Calculated properties

Within DD-RSH-CAM, Be_B in h-BN [P6_3/mmc] (remark: further charges may be stable) is found to have a PL FWHM (300 K, electron capture, initial charge 0) of 0.70 eV.
Within r²SCAN with HSE06 band edges, F on O's site in ZrTiO4 [P2/c] (site 4g at 0.24 0.08 0.59) (remark: further charges may be stable) is found to have a 300 K emission peak width (FWHM) for capture of a VBM hole by the 0 charge state of 0.62 eV.
Tm_Mg in Mg4TeSe2S [P-4m2] (site 2g at 0 0.5 0.61) was studied in r²SCAN+rVV10 with HSE06 band edges (remark: further charges may be stable), where its 300 K emission peak width (FWHM) for capture of a VBM hole by the 0 charge state equals 0.53 eV.
Within r²SCAN with HSE06 band edges, As_Ga in wurtzite GaAs (remark: further charges may be stable) is found to have a PL FWHM (300 K, electron capture, initial charge +1) of 0.21 eV.
Within r²SCAN with HSE06 band edges, Nd_Na in rubidium sodium holmium fluoride Rb2NaHoF6 [I4/m] is found to have a 300 K emission peak width (FWHM) for capture of a VBM hole by the +1 charge state of 0.78 eV.
Within r²SCAN with HSE06 band edges, V_Ga in chalcopyrite GaAlP2 (remark: further charges may be stable) is found to have a 300 K emission peak width (FWHM) for capture of a VBM hole by the 0 charge state of 0.36 eV.
Within r²SCAN with HSE06 band edges, N_O in BaWO4-II (site 4e at 0.22 0.73 0.55) is found to have a PL FWHM (300 K, electron capture, initial charge 0) of 0.72 eV.
V_O in CaTe3O8 [C2/c] (site 8f at 0.1 0.24 0.12) was studied in r²SCAN with HSE06 band edges (remark: further charges may be stable; From another starting structure this defect rearranged the whole cell, so a lower form exists, its energies are upper limits, and its levels may be wrong), where its PL FWHM (300 K, electron capture, initial charge +2) equals 0.70 eV.
Within r²SCAN with HSE06 band edges, Ti_Al in strontium aluminum oxide Sr2Al2O5 [Ima2] (site 4a at 0 0 0.5) (remark: further charges may be stable) is found to have a 300 K emission peak width (FWHM) for capture of a VBM hole by the 0 charge state of 0.73 eV.
Within r²SCAN with HSE06 band edges, Cl_O in lutetium tungsten oxide Lu6WO12 [R-3] (site 18f at 0.03 0.18 0.89) is found to have a 300 K emission peak width (FWHM) for capture of a VBM hole by the 0 charge state of 0.69 eV.
Within r²SCAN with HSE06 band edges, Sn on Bi's site in Bi2Ti4O11 [C2/c] is found to have a 300 K emission peak width (FWHM) for capture of a VBM hole by the -1 charge state of 0.59 eV.
P on S's site in β-GaS [P63/mmc] was studied in r²SCAN+rVV10 with HSE06 band edges, where its PL FWHM (300 K, electron capture, initial charge 0) equals 0.30 eV.
Within r²SCAN with HSE06 band edges, Li_Mg in hexagonal perovskite Ba3MgSb2O9 (remark: further charges may be stable) is found to have a PL FWHM (300 K, electron capture, initial charge 0) of 0.65 eV.
Within r²SCAN+rVV10 with HSE06 band edges, V_Te in Y2TeSe2 [Immm] (remark: further charges may be stable) is found to have a 300 K emission peak width (FWHM) for capture of a VBM hole by the +1 charge state of 0.40 eV.
N_O in beta-Y2Si2O7 (site 2c at 0 0 0.5) was studied in r²SCAN with HSE06 band edges, where its PL FWHM (300 K, electron capture, initial charge 0) equals 0.76 eV.
Within DD-RSH-CAM, Ru_i in monoclinic As2Se3 is found to have a PL FWHM (300 K, electron capture, initial charge +2) of 0.26 eV.
V_H in C2H9BKN [P2_1/c] (site 4e at 0.1 0.54 0.23) was studied in r²SCAN+rVV10 with HSE06 band edges (remark: further charges may be stable), where its PL FWHM (300 K, electron capture, initial charge +1) equals 0.65 eV.
Within r²SCAN with HSE06 band edges, N_O in InSiO3 [P-31m] is found to have a PL FWHM (300 K, electron capture, initial charge 0) of 0.72 eV.
Within r²SCAN with HSE06 band edges, As on Si's site in chalcopyrite CdSiAs2 [I-42d] is found to have a 300 K emission peak width (FWHM) for capture of a VBM hole by the 0 charge state of 0.21 eV.
C_O in La2Ta3O8S2 [Pnnm] (site 4g at 0.13 0.55 0) was studied in r²SCAN with HSE06 band edges (remark: further charges may be stable), where its PL FWHM (300 K, electron capture, initial charge -1) equals 0.40 eV.
Al_Li in lithium aluminum oxide Li5AlO4 [Pbca] (site 8c at 0.1 0.14 0.13) was studied in r²SCAN with HSE06 band edges (remark: further charges may be stable), where its 300 K emission peak width (FWHM) for capture of a VBM hole by the +1 charge state equals 0.93 eV.
Within r²SCAN with HSE06 band edges, Al_Hf in calcium aluminum hafnium oxide Ca2Al2Hf2O9 [Pbcn] is found to have a PL FWHM (300 K, electron capture, initial charge 0) of 0.75 eV.
Within r²SCAN+rVV10 with HSE06 band edges, F on S's site in Rb2AgNbS4 [Fddd] is found to have a 300 K emission peak width (FWHM) for capture of a VBM hole by the 0 charge state of 0.44 eV.
Within r²SCAN with HSE06 band edges, Co on Ge's site in BaGe2O5 [Cmce] (site 8f at 0 0.17 0.82) is found to have a 300 K emission peak width (FWHM) for capture of a VBM hole by the -1 charge state of 0.54 eV.